Crystal  Case  Functional  Remark  Result
isolated neutral H–Lu atom pair  state: lowest found, energy reference: free atoms  scalar-relativistic LDA  not checked against measurements  interaction energy (0.07 Å apart) 7825.1 eV; interaction energy (0.1 Å apart) 4466.6 eV; interaction energy (0.125 Å apart) 3068.3 eV; interaction energy (0.15 Å apart) 2210.7 eV; interaction energy (0.2 Å apart) 1240.1 eV; interaction energy (0.25 Å apart) 749.8 eV
isolated neutral Se–Os atom pair  state: lowest found, energy reference: free atoms  scalar-relativistic LDA  not checked against measurements  interaction energy (0.35 Å apart) 8817.4 eV; interaction energy (0.4 Å apart) 6028.8 eV; interaction energy (0.45 Å apart) 4251.3 eV; interaction energy (0.5 Å apart) 3041.1 eV; interaction energy (0.6 Å apart) 1585.9 eV; interaction energy (0.7 Å apart) 882.4 eV
isolated neutral Co–Ni atom pair  state: lowest found, energy reference: free atoms  scalar-relativistic PBE0  not checked against measurements  interaction energy (0.25 Å apart) 8054.1 eV; interaction energy (0.3 Å apart) 5205.4 eV; interaction energy (0.35 Å apart) 3551.0 eV; interaction energy (0.4 Å apart) 2472.9 eV; interaction energy (0.45 Å apart) 1689.3 eV; interaction energy (0.5 Å apart) 1175.4 eV
isolated neutral Na–Br atom pair  state: lowest found, energy reference: free atoms  scalar-relativistic Hartree-Fock  not checked against measurements  interaction energy (1.1 Å apart) 45.64 eV; interaction energy (1.2 Å apart) 32.02 eV; interaction energy (1.3 Å apart) 22.67 eV; interaction energy (1.4 Å apart) 15.76 eV; interaction energy (1.5 Å apart) 10.50 eV; interaction energy (1.6 Å apart) 6.520 eV
isolated neutral Ca–W atom pair  state: lowest found, energy reference: free atoms  scalar-relativistic LDA  not checked against measurements  interaction energy (0.7 Å apart) 615.4 eV; interaction energy (0.8 Å apart) 364.4 eV; interaction energy (0.9 Å apart) 220.7 eV
isolated neutral Kr–Nb atom pair  state: lowest found, energy reference: free atoms  scalar-relativistic ωB97M-V  not checked against measurements  interaction energy (1.3 Å apart) 60.00 eV; interaction energy (1.4 Å apart) 40.78 eV; interaction energy (1.5 Å apart) 27.84 eV; interaction energy (1.6 Å apart) 19.05 eV; interaction energy (1.8 Å apart) 8.924 eV; interaction energy (2 Å apart) 3.944 eV
isolated neutral Li–Sc atom pair  state: lowest found, energy reference: free atoms  scalar-relativistic LDA  not checked against measurements  interaction energy (0.3 Å apart) 678.5 eV; interaction energy (0.35 Å apart) 470.6 eV; interaction energy (0.4 Å apart) 335.6 eV; interaction energy (0.45 Å apart) 246.2 eV; interaction energy (0.5 Å apart) 185.9 eV; interaction energy (0.6 Å apart) 113.8 eV
isolated neutral F–Tl atom pair  state: lowest found, energy reference: free atoms  scalar-relativistic MP2  not checked against measurements; lacks spin-orbit coupling, which matters here  interaction energy (0.9 Å apart) 137.5 eV; interaction energy (1 Å apart) 86.35 eV; interaction energy (1.1 Å apart) 53.44 eV; interaction energy (1.2 Å apart) 31.46 eV; interaction energy (1.3 Å apart) 17.17 eV; interaction energy (1.4 Å apart) 8.096 eV
an isolated pair of neutral Y and Lu atoms  lowest electronic state found, relative to the separate atoms  scalar-relativistic Hartree-Fock  not checked against measurements  interaction energy (0.8 Å apart) 569.4 eV; interaction energy (0.9 Å apart) 353.3 eV; interaction energy (1 Å apart) 224.7 eV; interaction energy (1.1 Å apart) 145.7 eV; interaction energy (1.2 Å apart) 96.20 eV; interaction energy (1.3 Å apart) 64.63 eV
isolated neutral Cl–Cs atom pair  state: lowest found, energy reference: free atoms  scalar-relativistic LDA  not checked against measurements  interaction energy (2 Å apart) 0.577 eV; interaction energy (2.2 Å apart) -2.493 eV; interaction energy (2.4 Å apart) -4.029 eV
isolated neutral O–Mg atom pair  state: lowest found, energy reference: free atoms  scalar-relativistic ωB97M-V  not checked against measurements  interaction energy (0.3 Å apart) 1021.9 eV; interaction energy (0.35 Å apart) 705.5 eV; interaction energy (0.4 Å apart) 495.8 eV; interaction energy (0.45 Å apart) 354.9 eV; interaction energy (0.5 Å apart) 258.9 eV; interaction energy (0.6 Å apart) 145.8 eV
isolated neutral Sr–Bi atom pair  state: lowest found, energy reference: free atoms  scalar-relativistic PBE0  not checked against measurements  interaction energy (0.35 Å apart) 10668.1 eV; interaction energy (0.4 Å apart) 7363.1 eV; interaction energy (0.45 Å apart) 5168.8 eV; interaction energy (0.5 Å apart) 3701.8 eV; interaction energy (0.6 Å apart) 2044.5 eV; interaction energy (0.7 Å apart) 1210.3 eV
an isolated pair of neutral S and Rb atoms  lowest electronic state found, relative to the separate atoms  scalar-relativistic LDA  not checked against measurements  interaction energy (1.8 Å apart) 2.982 eV; interaction energy (2 Å apart) -0.241 eV; interaction energy (2.2 Å apart) -1.870 eV; interaction energy (2.4 Å apart) -2.615 eV
an isolated pair of neutral Se and Bi atoms  lowest electronic state found, relative to the separate atoms  scalar-relativistic ωB97M-V  not checked against measurements  interaction energy (0.8 Å apart) 645.9 eV; interaction energy (0.9 Å apart) 398.3 eV; interaction energy (1 Å apart) 249.8 eV
an isolated pair of neutral Rh and Ba atoms  lowest electronic state found, relative to the separate atoms  scalar-relativistic ωB97M-V  not checked against measurements  interaction energy (0.35 Å apart) 9191.9 eV; interaction energy (0.4 Å apart) 6373.1 eV; interaction energy (0.45 Å apart) 4605.3 eV; interaction energy (0.5 Å apart) 3407.6 eV; interaction energy (0.6 Å apart) 1919.8 eV; interaction energy (0.7 Å apart) 1110.4 eV
an isolated pair of neutral Ti and Sb atoms  lowest electronic state found, relative to the separate atoms  scalar-relativistic Hartree-Fock  not checked against measurements  interaction energy (0.25 Å apart) 11437.1 eV; interaction energy (0.3 Å apart) 7385.7 eV; interaction energy (0.35 Å apart) 4980.1 eV; interaction energy (0.4 Å apart) 3495.4 eV; interaction energy (0.45 Å apart) 2539.8 eV; interaction energy (0.5 Å apart) 1895.4 eV
isolated neutral I–Hg atom pair  state: lowest found, energy reference: free atoms  scalar-relativistic PBE0  not checked against measurements  interaction energy (0.4 Å apart) 9009.8 eV; interaction energy (0.45 Å apart) 6314.5 eV; interaction energy (0.5 Å apart) 4584.6 eV; interaction energy (0.6 Å apart) 2578.4 eV; interaction energy (0.7 Å apart) 1498.6 eV; interaction energy (0.8 Å apart) 907.4 eV
isolated neutral I–Xe atom pair  state: lowest found, energy reference: free atoms  scalar-relativistic LDA  not checked against measurements  interaction energy (1.4 Å apart) 80.24 eV; interaction energy (1.5 Å apart) 57.06 eV; interaction energy (1.6 Å apart) 40.60 eV; interaction energy (1.8 Å apart) 20.90 eV; interaction energy (2 Å apart) 10.52 eV; interaction energy (2.2 Å apart) 5.011 eV
isolated neutral C–Ne atom pair  state: lowest found, energy reference: free atoms  scalar-relativistic r2SCAN  not checked against measurements  interaction energy (0.07 Å apart) 7914.7 eV; interaction energy (0.1 Å apart) 4734.2 eV; interaction energy (0.125 Å apart) 3328.5 eV; interaction energy (0.15 Å apart) 2444.5 eV; interaction energy (0.2 Å apart) 1451.2 eV; interaction energy (0.25 Å apart) 953.1 eV
an isolated pair of neutral Ag and Os atoms  lowest electronic state found, relative to the separate atoms  scalar-relativistic ωB97M-V  not checked against measurements; lacks spin-orbit coupling, which matters here  interaction energy (1.8 Å apart) 7.490 eV; interaction energy (2 Å apart) 2.299 eV; interaction energy (2.2 Å apart) -0.034 eV; interaction energy (2.4 Å apart) -0.938 eV
an isolated pair of neutral B and Au atoms  lowest electronic state found, relative to the separate atoms  scalar-relativistic r2SCAN  not checked against measurements  interaction energy (0.2 Å apart) 6268.2 eV; interaction energy (0.25 Å apart) 3860.5 eV; interaction energy (0.3 Å apart) 2537.0 eV; interaction energy (0.35 Å apart) 1722.3 eV; interaction energy (0.4 Å apart) 1200.4 eV; interaction energy (0.45 Å apart) 860.1 eV
isolated neutral Cl–Sn atom pair  state: lowest found, energy reference: free atoms  scalar-relativistic CCSD(T)  not checked against measurements  interaction energy (1 Å apart) 136.4 eV; interaction energy (1.1 Å apart) 91.56 eV; interaction energy (1.2 Å apart) 61.66 eV; interaction energy (1.3 Å apart) 40.91 eV; interaction energy (1.4 Å apart) 26.32 eV; interaction energy (1.5 Å apart) 16.11 eV
isolated neutral Cs–Ir atom pair  state: lowest found, energy reference: free atoms  scalar-relativistic LDA  not checked against measurements; lacks spin-orbit coupling, which matters here  interaction energy (1.2 Å apart) 129.3 eV; interaction energy (1.3 Å apart) 80.72 eV; interaction energy (1.4 Å apart) 49.84 eV; interaction energy (1.5 Å apart) 30.01 eV; interaction energy (1.6 Å apart) 17.23 eV; interaction energy (1.8 Å apart) 3.838 eV
isolated neutral Si–Xe atom pair  state: lowest found, energy reference: free atoms  scalar-relativistic Hartree-Fock  not checked against measurements  interaction energy (1.2 Å apart) 75.59 eV; interaction energy (1.3 Å apart) 54.12 eV; interaction energy (1.4 Å apart) 38.49 eV; interaction energy (1.5 Å apart) 27.20 eV; interaction energy (1.6 Å apart) 19.16 eV; interaction energy (1.8 Å apart) 9.505 eV